Calculated properties

Q: What does HSE06@PBE give for Li2O (Fm-3m) (+1% biaxial strain in the (111) plane)?
A: The calculated minimum direct band gap is 7.049 eV.

Task: estimate the DFT-PBE result for Cd5SSe4 (R3m) (+3% biaxial strain in the (001) plane).
Answer: electron effective mass 0.07 mₑ

Q: What does PET-OMAD-S+D3(BJ) (machine-learned potential) give for CuAlCl4 (P2/m)?
A: The ΔH_f is -1.2 eV atom⁻¹.

Task: estimate the DFT-PBEsol result for ordered PbS0.5Se0.5 (R-3m).
Answer: cell volume per atom 27 Å3/atom